Calculated properties

Compound	Space group	Theory	Result
B2BaMoO6	P-1	r²SCAN+U	average Bader volume of Ba 24.2 Å^3; average Bader volume of Mo 10.6 Å^3; average Bader volume of B 1.7 Å^3; average Bader volume of O 14.9 Å^3
AlLa6Zn5	Cmmm	r2SCAN	average Bader volume of La 25.8 Å^3; average Bader volume of Zn 27.1 Å^3; average Bader volume of Al 30.1 Å^3
CdInY	P6_3mc	r2SCAN	average Bader volume of Y 18.2 Å^3; average Bader volume of Cd 26.9 Å^3; average Bader volume of In 30.1 Å^3
La2Rh5Sb2	P4/mmm	r2SCAN	average Bader volume of La 20.5 Å^3; average Bader volume of Rh 19.8 Å^3; average Bader volume of Sb 21.4 Å^3
AgAl2Pd	Fm-3m	r2SCAN	average Bader volume of Pd 23.3 Å^3; average Bader volume of Ag 20.5 Å^3; average Bader volume of Al 8.1 Å^3
C10H18CdO9	C2/c	r²SCAN+rVV10	average Bader volume of Cd 14.6 Å^3; average Bader volume of H 3.8 Å^3; average Bader volume of C 9.1 Å^3; average Bader volume of O 17.3 Å^3
Cu2PuRa2S5	C2/m	r²SCAN+rVV10	average Bader volume of Ra 29.0 Å^3; average Bader volume of Cu 13.4 Å^3; average Bader volume of Pu 18.8 Å^3; average Bader volume of S 27.0 Å^3
ordered Cs0.25K0.75ZnCl3	R32	r²SCAN+rVV10	average Bader volume of Cs 40.6 Å^3; average Bader volume of K 21.0 Å^3; average Bader volume of Zn 15.7 Å^3; average Bader volume of Cl 38.0 Å^3
CaO3Tc	Pnma	r2SCAN	average Bader volume of Ca 11.3 Å^3; average Bader volume of Tc 10.4 Å^3; average Bader volume of O 12.1 Å^3
Cu2GaTe3	Cc	r²SCAN+rVV10	average Bader volume of Cu 16.5 Å^3; average Bader volume of Ga 18.1 Å^3; average Bader volume of Te 35.0 Å^3
HfInTiZn	P4mm	r2SCAN	average Bader volume of Hf 17.2 Å^3; average Bader volume of Ti 13.3 Å^3; average Bader volume of Zn 19.2 Å^3; average Bader volume of In 24.2 Å^3
B4Cr	Pnnm	r2SCAN	average Bader volume of Cr 7.7 Å^3; average Bader volume of B 7.2 Å^3
BaGe3O10Sc2	P2_1/m	r2SCAN	average Bader volume of Ba 24.6 Å^3; average Bader volume of Sc 8.9 Å^3; average Bader volume of Ge 7.6 Å^3; average Bader volume of O 14.7 Å^3
BMgRh2	Pmma	r2SCAN	average Bader volume of Mg 5.6 Å^3; average Bader volume of Rh 19.5 Å^3; average Bader volume of B 7.2 Å^3
GaSn4Sr2Zn3	P-4m2	r2SCAN	average Bader volume of Sr 21.0 Å^3; average Bader volume of Zn 19.8 Å^3; average Bader volume of Ga 22.1 Å^3; average Bader volume of Sn 31.1 Å^3
ludwigite-type AlBNi2O5	-	r²SCAN+U	average Bader volume of Ni 8.5 Å^3; average Bader volume of Al 3.3 Å^3; average Bader volume of B 1.5 Å^3; average Bader volume of O 11.7 Å^3